Fe3Ni4Ga (space group I4/mmm), (110) surface; DFT (r2SCAN); surface energy σ 2.2 J m-2
(0001) Ir2 Si1 Y1 surface (space group P6₃/mmc); r2SCAN+rVV10; surface energy σ 2.1 J m-2
Mg1 O7 S2 (space group P-1); DFT (r2SCAN); net magnetic moment μ 0.0 μ_B/atom
hexagonal Ga₂S₃ (space group P6₁); DD-RSH-CAM with spin-orbit coupling; theoretical energy band gap 3.5 eV; vs expt.: Ga2S3 (Cc): band gap 3.2 eV
As7 Lu1 S48 Sb24 (space group Cm); hybrid DFT (HSE06); theoretical energy band gap 1.9 eV
F1 Nb27 (space group I4/mmm), spin polarization neglected; DFT (r2SCAN); mean atomic volume 18 Å3/atom
Ga3 In1 O6 (space group Cm); G₀W₀@r2SCAN (with r2SCAN's spin-orbit coupling added); theoretical Eg^dir (G0W0+SOC) 4.17 eV; smallest vertical gap minus band gap by single-shot GW including spin-orbit effects 0.28 eV
Ba1 In3 Pt2 (space group C2/m); DFT (r2SCAN); modulus of elasticity in shear 29 GPa; modulus of elasticity 78 GPa
Cd1 Te1; DFT (r2SCAN); K0 40 GPa; vs expt.: bulk modulus 42 GPa (zincblende)
B16 Bi1 Ca7 O48 Zr8 (space group P-1); PBE0; D_calc 3.88 g/cm3; signed distance to the hull of all other phases (positive above) 36 meV atom⁻¹
Na1 Nb1 O3 (space group Pna2₁); the study of doping limits (r2SCAN, against HSE06's band edges); n-type pinning energy below the CBM -0.31 eV
orthorhombic LaTiO₃ (space group Pnma); DFT (r2SCAN); modulus of elasticity in shear 73 GPa; modulus of elasticity 191 GPa
Ag3 Ca4 Zn1 (space group Pmm2); OFR2; mean atomic volume 26 Å3/atom
alpha-quartz SiO2 (space group P3221), start: r²SCAN; GW (G₀W₀@r2SCAN); theoretical energy band gap 9.8 eV; vs expt.: band gap 9.0 eV (quartz, approximate)
La2 O7 Pd2 (space group Fd-3m); DFT (r2SCAN); E_f -2.0 eV/atom
Fe3GaAl2 (space group Pmmm), (001) surface; DFT (r2SCAN) (remark: on (001), next to Fe); dissociative adsorption barrier of gas-phase N₂ (r2SCAN) 0.65 eV; r2SCAN activation energy for dissociation of adsorbed N₂ 1.02 eV; ETS(N₂ dissociation, r²SCAN) 0.651 eV; r²SCAN co-adsorption energy of adjacent N₂ fragments -0.52 eV
Ba15 Na1 Sn8 Te24 (space group P1); HSEsol; D_calc 5.43 g/cm3; signed distance to the hull of all other phases (positive above) 67 meV atom⁻¹
La1 Ni1 Sb1 (space group P6₃/mmc); r2SCAN+rVV10; net magnetic moment μ 0.0 μ_B/atom
Ag1 Sb1 Te1 (space group Pnma); DFT (r2SCAN); K0 39 GPa
ZnBe3Se4 (space group P-43m); r2SCAN+rVV10; E_f -0.9 eV/atom
(001) Ba9 In4 surface (space group I4/m); DFT (r2SCAN); Ead (intact NH₃, r2SCAN) -0.58 eV
Al2 C1 N2 Ti5 (space group R3m); DFT (r2SCAN); K0 174 GPa
ZrTiO4 (space group P21212), interstitial Co; r2SCAN, against HSE06's band edges; depth of the defect's deepest level from the nearer band edge 1.34 eV
(102) Cu1 Ga2 Li1 S4 surface (space group I-4); r2SCAN+rVV10; surface energy σ 0.8 J m-2
HgIn4Te3 (space group P2/c), (111) surface; r2SCAN+rVV10; E_vac − EF 4.3 eV
Pt8 Y1 (space group I4/mmm); DFT (r2SCAN); net magnetic moment μ 0.0 μ_B/atom
(101) Ga1 Ni2 Ti2 surface (space group P4₂/mnm); the study of adsorption in HSE06+D4 (starting from r2SCAN's structures); HSE06-D4 Ead of O -1.83 eV; HSE06-D4 Ead of N -2.00 eV; nitrogen adsorption energy minus oxygen adsorption energy using HSE06 with the D4 dispersion correction -0.18 eV
(011) Al1 Ir1 Zr1 surface (space group Amm2), slab: large; DFT (r2SCAN); adsorption energy E_ads of H at the r2SCAN level -0.935 eV
Nb3 Si1 (space group I-4), Bᵢ; DFT (r2SCAN); binding energy of a single interstitial B atom 0.28 eV; relaxation volume of one B interstitial 7.2 Å3; difference in total cell magnetic moment (with minus without one interstitial B atom) 0.00 Bohr magnetons
ZnIrB4C16N16 (space group C2/m), (100) surface; r2SCAN+rVV10; surface energy σ 0.3 J m-2
C3 Nb2 Zr1 (space group Immm); DFT-PBEsol; mean atomic volume 12 Å3/atom
Ag2 K1 S4 Sb1 (space group P3₂21); a fit to the RPA's screening (on r2SCAN's bands); screening parameter μ 1.20 Å⁻¹